First-principles data

At the r2SCAN+rVV10 level, CsIrGe (P4/nmm) shows a DOS at E$_{F}$ with SOC of 0.41 per eV per atom. At the DFT (r2SCAN) level, Au4Zn (I4/m) shows an electric field gradient V$_{zz}$ at Zn of -0.62 ×10²¹ V/m², a Zn quadrupolar asymmetry parameter η$_{Q}$ of 0.00, an abs(C$_{Q}$) for Zn of 1.82 MHz and a highest zero-field quadrupole resonance frequency of the Zn nuclei of 0.546 MHz. At the r2SCAN+rVV10 level, C$_{12}$H$_{14}$ClN$_{5}$O$_{2}$S (P$\bar{1}$) shows an avg. Bader charge (C) of 0.35 e, an avg. Bader charge (H) of 0.22 e, an avg. Bader charge (O) of -1.19 e, an avg. Bader charge (N) of -0.92 e, an avg. Bader charge (S) of -0.03 e and an avg. Bader charge (Cl) of -0.28 e. At the DFT (r2SCAN) level, PdAg$_{12}$Au$_{3}$ (P4/mmm) shows a shortest Ag–Ag bond length of 2.86 Å, a minimum palladium–silver bond distance d$_{min}$ of 2.86 Å and a minimum silver–gold bond distance d$_{min}$ of 2.90 Å. According to DFT (r2SCAN), Bi$_{2}$Cu$_{2}$ThO$_{4}$Te$_{2}$ (I4/mmm) has a calculated band gap including spin-orbit coupling of 0.00 eV. According to DFT (r2SCAN), PuAsOSe2 (Pccm) has a 6d orbital population per Pu atom (occupied states) of 1.4, a plutonium 6d band centre (filled states only, Fermi level at zero) of -4.58 eV, a 5f orbital population per Pu atom (occupied states) of 5.1, a plutonium 5f band centre (filled states only, Fermi level at zero) of -1.48 eV, a 4s orbital population per As atom (occupied states) of 1.8 and an arsenic 4s band centre (filled states only, Fermi level at zero) of -10.96 eV. At the DFT (r2SCAN) level, Pt$_{3}$Zn$_{2}$Ga (Cmmm) shows a minimum platinum–gallium bond distance d$_{min}$ of 2.65 Å and a minimum platinum–zinc bond distance d$_{min}$ of 2.66 Å. At the r2SCAN+rVV10 level, C$_{7}$H$_{16}$N$_{2}$O$_{4}$S (P$\bar{1}$) shows an average Bader volume of C of 7.5 Å^3, an average Bader volume of H of 5.6 Å^3, an average Bader volume of O of 17.6 Å^3, an average Bader volume of N of 9.6 Å^3 and an average Bader volume of S of 5.3 Å^3. According to DFT (r2SCAN), HfZrTiNi4As4 (Pm) has a D(E$_{F}$) of 0.17 per eV per atom. At the DFT (r2SCAN) level, Zr3CuS (Cmcm) shows a cell volume per atom of 19.2 Å³/atom. At the hybrid DFT (HSE06) level, RbIr(PO4)2 (R-3) shows a calculated min. direct gap of 1.20 eV. At the DFT (r2SCAN) level, LaGaN (R$\bar{3}$m) shows an avg. Bader charge (La) of 1.78 e, an avg. Bader charge (Ga) of -0.08 e and an avg. Bader charge (N) of -1.70 e. At the r2SCAN+rVV10 level, BaAg$_{2}$SiSe$_{2}$S$_{2}$ (C2) shows an avg. Bader charge (Ag) of 0.36 e, an avg. Bader charge (Ba) of 1.51 e, an avg. Bader charge (Si) of 2.49 e, an avg. Bader charge (Se) of -1.10 e and an avg. Bader charge (S) of -1.25 e. At the DFT (r2SCAN) level, Ba$_{3}$InAlSn$_{2}$ (Imm2) shows a minimum indium–aluminum bond distance d$_{min}$ of 2.65 Å, a minimum aluminum–tin bond distance d$_{min}$ of 2.78 Å, a minimum indium–tin bond distance d$_{min}$ of 2.89 Å, a minimum barium–aluminum bond distance d$_{min}$ of 3.61 Å, a minimum barium–tin bond distance d$_{min}$ of 3.64 Å and a minimum barium–indium bond distance d$_{min}$ of 3.69 Å. At the DFT (r2SCAN) level, CaNiSiN (P4/nmm) shows an avg. Bader charge (Ca) of 1.48 e, an avg. Bader charge (Ni) of -0.49 e, an avg. Bader charge (Si) of 1.15 e and an avg. Bader charge (N) of -2.15 e. According to hybrid DFT (HSE06), AgUVO$_{6}$ (P2$_{1}$/c) has a calculated band gap E$_{g}$ of 3.36 eV.